Computed values

We ran DFT-PBE on Pb2SSe (R-3m) (remark: without LO-TO splitting) and found that its maximum zone-center phonon frequency (no LO-TO splitting) is 183 1/cm.

When ordered Cd<sub>0.5</sub>Zn<sub>0.5</sub>Se<sub>0.5</sub>Te<sub>0.5</sub> (R3m) (ε<sub>biax</sub> = -2.4% in the (10-10) plane) is calculated with PET-OMat-S (machine-learned potential) (remark: without LO-TO splitting), the maximum zone-center phonon frequency (no LO-TO splitting) is 206 1/cm.

We ran DFT-PBEsol on ThPd<sub>2</sub>Si<sub>2</sub> (I4/mmm) (remark: without LO-TO splitting) and found that its maximum zone-center phonon frequency (no LO-TO splitting) is 422 1/cm.

We ran MACE-MPA-0 (machine-learned potential) on half-Heusler MnPtSn (under 12 GPa pressure) (remark: without LO-TO splitting) and found that its maximum zone-center phonon frequency (no LO-TO splitting) is 188 1/cm.

We ran DFT-PBE on WAg (Pm-3m) (remark: without LO-TO splitting) and found that its maximum zone-center phonon frequency (no LO-TO splitting) is 153 1/cm.

We ran PET-OMat-S (machine-learned potential) on ordered Ta<sub>0.5</sub>Nb<sub>0.5</sub>Ru (P4/mmm) (remark: without LO-TO splitting) and found that its maximum zone-center phonon frequency (no LO-TO splitting) is 195 1/cm.

We ran PET-OMAD-S (machine-learned potential) on ordered Hf<sub>0.5</sub>Zr<sub>0.5</sub>O<sub>2</sub> (P-4m2) (remark: without LO-TO splitting) and found that its maximum zone-center phonon frequency (no LO-TO splitting) is 638 1/cm.

We ran DFT-PBE on CdZn<sub>2</sub>Se<sub>3</sub> (P3m1) (+1% uniaxial deformation along [11-20]) (remark: without LO-TO splitting) and found that its maximum zone-center phonon frequency (no LO-TO splitting) is 225 1/cm.